[r2SCAN+rVV10] MFM capacitor at V = 0 (film: Pca21 Hf0.5Zr0.5O2 (001), both electrodes: TiN (111) with Ti termination), 8 cation planes thick, ordered alloy, rock-salt TiN strained to fit the film, abrupt single-domain model, polarization counted from cubic fluorite, with W in place of all the outermost cations and 1 O added for each outermost cation at its top interface, polarized away from the top interface, at the interface that the polarization points toward (remark: not checked against measurements; the film became distorted at an interface; the film reconstructed here): 2D density of Zr(film)···Ti(electrode) close contacts = 13.9 per nm², minimum distance between Zr in the film and Ti in the electrode = 2.91 Å, ⟨d⟩ of Zr(film)–Ti(electrode) contacts = 3.39 Å